Simulation summary

The reaction Mo(NtBu)2(NMe2)* + H2 → MoH(NtBu)(NHtBu)(NMe2)* on O-Mo(NtBu)2(NMe2)* on amorphous SiO2 (4.1 OH nm⁻²) formed from (tBuN)2(NMe2)2Mo and O-H* by HNMe2 elimination (A = 1.45 nm², P = 10 Pa) was studied in transition-state theory on ωB97M-V//r2SCAN+rVV10 (remark: not checked against measurements; one patch of a glass that a learned potential made; the slab has a lower form; with estimated vibrations), where its log10 of the rate constant from the adsorbed state in s⁻¹ at 250 °C equals -5.8.